Calculated properties

When the surface reaction NH2* + O* ⟶ NH* + OH* on the N/Ti-terminated TiN(100) slab is calculated with optB88-vdW//rev-vdW-DF2 (remark: the same calculation in rev-vdW-DF2 missed its lab check), the Ea relative to separately adsorbed reactants is 0.68 eV.
When the reaction Ru(chd)(CO)3* + O* → Ru(CO)3* + cyclo[CH(O)CH2CH2CHCHCH]* on Ru(0001) (chd: 1,3-cyclohexadiene) is calculated with RPBE//rev-vdW-DF2 (remark: only an estimate, as no saddle converged), the Ea relative to separately adsorbed reactants is 2.36 eV.
When the reaction Ti(N(CH3)2)2Cl* + AlH3Cl* → TiH(N(CH3)2)2Cl* + AlH2Cl* on Al-terminated γ-TiAl(110) is calculated with RPBE//rev-vdW-DF2 (remark: a bond is so stretched that an adsorbate may be little more than its pieces), the Ea relative to separately adsorbed reactants is 0.38 eV.
We ran RPBE//rev-vdW-DF2 on the reaction SiF* + H* → HF* + Si* on Si/Ti-terminated C54-TiSi2(131) (axes a < b < c) (remark: only an estimate, as no saddle converged) and found that its Ea relative to separately adsorbed reactants is 0.81 eV.